Calculated properties

formula & space group & theory & result \\
\hline
InSc2B2N5 & No. 2 & PBEsol & enthalpy of formation -0.94 eV per atom \\
Pb5SnSe3S3 & P4/mmm & PBEsol & Hill shear modulus 30.37 GPa; Hill Young's modulus EH 77.33 GPa; second-order elastic constant C11 95.78 GPa; second-order elastic constant C12 61.20 GPa; second-order elastic constant C13 13.58 GPa; second-order elastic constant C33 142.7 GPa \\